Calculated properties

Within r²SCAN+rVV10, MgHg2Br6 (C2/m) is found to have a 5d-projected electron count per Hg site in the occupied bands of 9.9, a DOS-weighted average of E − E_VBM over occupied Hg 5d states of -5.81 eV, a 4p-projected electron count per Br site in the occupied bands of 5.6 and a DOS-weighted average of E − E_VBM over occupied Br 4p states of -1.70 eV.